orthorhombic RhAuAg4 in Pmmm, orthorhombic / N12 / average volume per atom: 16.5 Å³ per atom